Simulation summary

Q: What does one-shot HSE06 on r2SCAN+rVV10 orbitals and geometries give for an unsupported 4-cation-layer (001) slab cleaved from ferroelectric o-HfO2 (Pca21) (P along c, 1 F⁻ adsorbed on the P+ surface and 1 F substituting for O on the P− surface per 26 Å²) (remark: this method missed its lab check; the k-mesh can miss a band edge)?
A: The ionization energy from the bulk VBM at the positive polar surface is 7.69 eV and the ionisation energy I from bulk Ev at the surface with negative bound charge is 8.77 eV.

Task: estimate the one-shot HSE06 on r2SCAN+rVV10 orbitals and geometries result for an unsupported 4-cation-layer (001) slab cleaved from ferroelectric o-Hf0.5Zr0.5O2 (Pca21) (polar axis [001], Hf planes alternating with Zr planes, adsorbed F⁻ (positive face) and F on O sites (negative face), each at a coverage of 1 per 26 Å²) (remark: not checked against measurements; the k-mesh can miss a band edge).
Answer: IE (positive polar face) 7.14 eV, ionization potential of the negatively polarized surface 8.15 eV, electron affinity χ of the positively poled surface 2.21 eV, χ (P⁻ surface) 3.22 eV and computed energy gap (counting any surface states) 4.9 eV

Task: estimate the r2SCAN+rVV10 result for a free-standing (110) film of 6 cation layers cut from tetragonal (P42/nmc) ZrO2 (indexed on a 3.6 × 3.6 × 5.2 Å cell, with 3 H2O taken up on each face per 26 Å² cell) (remark: not checked against measurements; some molecules are loosely bound and turn easily; sensitive to the arrangement of H; the k-mesh can miss a band edge).
Answer: ionization energy averaged over both surfaces 6.03 eV, electron affinity averaged over both surfaces 1.42 eV and computed energy gap (counting any surface states) 4.6 eV

Q: What does r2SCAN+rVV10 give for a free-standing (110)-cut membrane of rutile-structured SnO2 (P42/mnm) comprising 4 cationic layers (2×1 in-plane cell, uptake of 1 NH3 per face per 43 Å²) (remark: the same calculation in HSE06 missed its lab check; sensitive to the arrangement of H; the k-mesh can miss a band edge)?
A: The ionisation energy from the bulk band edge (mean of both faces) is 6.34 eV.

Task: estimate the one-shot HSE06 on r2SCAN+rVV10 orbitals and geometries result for a free-standing (110)-cut membrane of rutile-structured TiO2 (P42/mnm) comprising 4 cationic layers (2×1 cell, with 2 × (O replaced by 2 F) on each face per 38 Å² cell) (remark: this method missed its lab check; the k-mesh can miss a band edge).
Answer: ionisation energy from the bulk band edge (mean of both faces) 9.51 eV

Task: estimate the r2SCAN+rVV10 result for an unsupported 6-cation-layer (100) slab cleaved from ferroelectric o-ZrO2 (Pca21) (Y-doped in the second cation plane, 2 Zr replaced and 1 O removed per 1×2 cell of 51 Å², no adsorbates, polar axis c) (remark: not checked against measurements; the doped film is only metastable; the k-mesh can miss a band edge).
Answer: depth of the valence band maximum below the vacuum level of the face near the dopants 7.18 eV, ionisation energy of the far face 7.58 eV, electron affinity χ on the dopant side 3.42 eV, electron affinity (EA) at the face farther from the dopants 3.81 eV and computed energy gap (counting any surface states) 3.8 eV